compound, method, remark, result
RbI (100) covered by AgBr (100), r2SCAN+rVV10, -, work of separation 0.317 J/m^2; minimum interfacial distance 2.85 Å; interface dipole 1.33 eV
CaS (100) covered by tetragonal YSi2 (001), r2SCAN+rVV10, this method failed a lab check: work of separation, work of separation 0.591 J/m^2
SnF3 (100) covered by Ir (100), r2SCAN+rVV10, this method failed a lab check: work of separation, work of separation 0.550 J/m^2
Rh (111)/polar orthorhombic hafnia-type ZrO2 (210), r2SCAN+rVV10, this method failed a lab check: a work of adhesion's change between two substrates, work of separation 1.38 J/m^2; work of adhesion (limited to the metal's work of cohesion) 1.38 J/m^2; Young contact angle θY 119 °
As2Te3 (001) covered by CaCrO4 (100), r2SCAN+rVV10, -, work of separation 0.265 J/m^2; minimum interfacial distance 2.83 Å; interface dipole 0.535 eV
"hexagonal Si3N4 (0001) covered by BaF2 (111), coincidence cell 2", r2SCAN+rVV10, -, work of separation 2.41 J/m^2; minimum interfacial distance 1.70 Å; interface dipole -2.36 eV
Sr3Ti2O7 (001) covered by CaS (100), r2SCAN+rVV10, -, work of separation 1.41 J/m^2; minimum interfacial distance 2.45 Å; interface dipole 2.05 eV
"YPO4 (100) covered by bcc W (110), coincidence cell 2", r2SCAN+rVV10, this method failed a lab check: work of separation, work of separation 1.00 J/m^2
Th3N4 (0001) covered by GaP (111)B, r2SCAN+rVV10, -, work of separation 1.27 J/m^2; minimum interfacial distance 1.84 Å; interface dipole 0.542 eV
Fm-3m Au(111) on Im-3m Mo(111), r2SCAN+rVV10, -, work of separation 3.43 J/m^2; minimum interfacial distance 2.72 Å; contact potential Vc 1.26 eV
monoclinic HfO2 (11-1) covered by BaSe (100), r2SCAN+rVV10, -, work of separation 0.639 J/m^2; minimum interfacial distance 2.62 Å; interface dipole -0.796 eV
P-3m1 SrMg2Bi2(10-11) on P-3m1 CaMg2Bi2(10-11), r2SCAN+rVV10, -, work of separation 1.02 J/m^2; minimum interfacial distance 2.91 Å; interface dipole -0.194 eV
BaZrN2 (001) covered by MgO (100), r2SCAN+rVV10, -, work of separation 0.700 J/m^2; minimum interfacial distance 2.32 Å; interface dipole 1.77 eV
Ti2O (0001) covered by TaS2 (0001), r2SCAN+rVV10, -, work of separation 3.37 J/m^2; minimum interfacial distance 2.32 Å; contact potential Vc 1.43 eV
Mo(110) on C-ended MoC(0001) (tungsten carbide structure), r2SCAN+rVV10, -, work of separation 8.34 J/m^2; work of adhesion (limited to the metal's work of cohesion) 6.74 J/m^2; Young contact angle θY 0 °; interfacial distance 1.39 Å
TiN (100) covered by VN (100), r2SCAN+rVV10, -, work of separation 3.63 J/m^2; minimum interfacial distance 2.05 Å; contact potential Vc 0.856 eV